Calculated properties

PET-OMat-S (machine-learned potential) run on Mo3CrN4 (P2/m, no. 10), +3% (001) biaxial strain finished: energy difference ΔE with respect to the unstrained lattice = 25.55 meV atom⁻¹, half-trace of the in-plane stress tensor (compression negative) = 13.27 GPa
rigid-ion Morse (force field) run on Ni4TiSiO8 (F-43m, no. 216), under uniaxial strain of +0.8% in the [001] direction finished: energy difference ΔE with respect to the unstrained lattice = 0.351 meV atom⁻¹, uniaxial stress σ (positive in tension) = 1.395 GPa
MACE-MPA-0 (machine-learned potential) run on rock-salt TaC (Fm-3m, no. 225) finished: polycrystalline shear modulus in the Voigt-Reuss-Hill approximation = 213.8 GPa, E_VRH = 541.2 GPa, stiffness matrix element C11 = 746.0 GPa, stiffness matrix element C12 = 204.4 GPa, stiffness matrix element C44 = 182.5 GPa; vs experimental value: shear modulus 220 GPa (B1, 300 K), Young's modulus 550 GPa, C11 550 GPa (B1, single crystal, neutron data), C12 150 GPa (B1, single crystal, neutron data), C44 190 GPa (B1, single crystal, neutron data)
optB88-vdW run on TaN (P63/mmc, no. 194) finished: calculated VBM–CBM gap = 0.00 eV; vs experimental value: TaN (ε, hexagonal, P-62m): band gap 0 eV (a metal, no gap)
PBE+D3(BJ) run on Sn2Mo2S7Se (P3m1, no. 156), under uniaxial strain of +0.5% in the [11-20] direction finished: unit-cell edge length a = 3.368 angstrom, lattice constant c = 24.11 angstrom, theoretical density = 5.120 g/cm^3, nearest-neighbor distance averaged over all atoms = 2.514 angstrom, shortest Mo–neighbor distance in the first coordination shell = 2.452 angstrom, longest Mo–X distance (X = first-shell neighbor) = 2.459 angstrom
GGA-PBEsol run on ordered Hf0.75Zr0.25O2 (Pmm2, no. 25), external pressure of 6 GPa finished: calculated VBM–CBM gap = 4.32 eV
MACE-MPA-0 (machine-learned potential) run on Mg4SnGeSi2N8 (P1, no. 1), under uniaxial strain of +1% in the [001] direction finished: atomic volume = 12.1 Å3/atom
PET-OMat-S (machine-learned potential) run on Hf2TiVN4 (P4mm, no. 99) finished: atomic volume = 10.7 Å3/atom
GGA-PBEsol run on Pb2NiWO6 (Fm-3m), +2% uniaxial strain along [001] (remark: doubtful) finished: effective mass of electrons = 0.71 m_0
r²SCAN run on CaH4HgO4, sheet finished: calculated VBM–CBM gap = 2.29 eV
GGA-PBEsol run on SnSi5C6 (P3m1), at 6 GPa finished: lowest zone-center optical phonon frequency (negative if imaginary) = 88.59 1/cm
PET-MAD-S 1.6 (machine-learned potential) run on TaSe2, sheet, +2% uniaxial strain in its plane, at right angles to a shortest lattice vector finished: lowest zone-center optical phonon frequency (negative if imaginary) = 123.3 1/cm
LAK run on W2MnFe (P4/mmm, no. 123) finished: total magnetic moment per atom = 0.89 μB per atom
LDA run on Au5HCl4 (I4/mmm) (remark: doubtful: it relaxed to a cell whose proportions differ from the given one's by over 8%) finished: atomic volume = 20.8 Å3/atom
GGA-PBE run on RuCoNi2 (Cc, no. 9), under uniaxial strain of +2.4% in the [100] direction finished: density of electronic states g(E) within roughly 0.2 eV on either side of the Fermi level = 1.444 states/eV per atom, spin polarization near E_F = -32.85 %, largest local magnetic moment (spin contribution) = 1.641 μ_B, energy difference ΔE with respect to the unstrained lattice = 5.217 meV atom⁻¹, uniaxial stress σ (positive in tension) = 5.954 GPa
HSE run on ordered Zn0.5Hg0.5S (P-4m2, no. 115), under uniaxial strain of +1.5% in the [100] direction finished: calculated VBM–CBM gap = 1.62 eV
HSE06@PBE run on CdZn2S3 (P3m1, no. 156), at the lattice parameters of CdZn2Se3 finished: calculated VBM–CBM gap = 2.21 eV
PET-OMAD-S (machine-learned potential) run on PbSi3CGe3 (Pmm2, no. 25) (remark: without LO-TO splitting) finished: maximum zone-center phonon frequency (no LO-TO splitting) = 743 1/cm
GGA-PBEsol run on CrAsSe4, sheet, +3% biaxial strain in its plane finished: nearest-neighbor distance averaged over all atoms = 2.495 angstrom, distance between the outermost atomic planes = 2.894 angstrom, shortest Cr–neighbor distance in the first coordination shell = 2.468 angstrom, longest Cr–X distance (X = first-shell neighbor) = 2.481 angstrom
MACE-MPA-0 (machine-learned potential) run on HfTa2C3 (I4/mmm, no. 139) (remark: without LO-TO splitting) finished: maximum zone-center phonon frequency (no LO-TO splitting) = 640 1/cm
GGA-PBE run on MnFeAs2O6 (Cm, no. 8) finished: unit-cell edge length a = 5.853 angstrom, unit cell dimension b = 5.559 angstrom, lattice constant c = 8.248 angstrom, theoretical density = 4.434 g/cm^3, nearest-neighbor distance averaged over all atoms = 1.861 angstrom, lattice parameter β (conventional cell) = 95.47 deg
GGA-PBE run on GeSi7 (R3m) finished: atomic volume = 20.8 Å3/atom
GGA-PBE run on ZrNbN2 (P4/mmm, no. 123), under uniaxial strain of -3% in the [110] direction finished: mean transverse strain ε_trans = 0.559 %
PET-OMAD-S (machine-learned potential) run on Tl2SnPbI6 (P4/m) finished: ΔE_f = -0.65 eV per atom